We ran DFT (PBE) on ordered Sn₀.₂₅Si₀.₇₅ (No. 156) (+1.6% biaxial strain in the (0001) plane) and found that its energy relative to the unstrained cell is 5.753 meV/atom and its mean in-plane stress, positive in tension is 2.382 GPa.
We ran r2SCAN meta-GGA on tetragonal BaTiO3 (P4mm) (+1.6% uniaxial strain along [001]) (remark: doubtful) and found that its mean electron mass is 0.72 electron masses. Measurements on unstrained BaTiO3 (P4mm) find an electron mass of 6.5 m_e.
When lonsdaleite (C) (P63/mmc) is calculated with PET-OMat-S (machine-learned potential), the shear modulus (Hill average) is 518.4 GPa, the Young's modulus (Hill average) is 1107 GPa, the elastic constant C11 is 1161 GPa, the elastic constant C12 is 124.9 GPa, the elastic constant C13 is -3.15 GPa and the elastic constant C33 is 1278 GPa. In the lab, C (diamond, Fd-3m) shows a shear modulus of 533.4 GPa (isotropic average) and a Young's modulus of 1000 GPa.
We ran DFT-LDA on ZnCdPF (No. 187) and found that its density is 5.342 g/cm³, its mean distance to the nearest neighbour is 2.330 Å, its lattice constant a is 4.035 Å, its lattice constant c is 5.020 Å and its mean distance from the Zn site to its 5 nearest neighbours is 2.402 Å.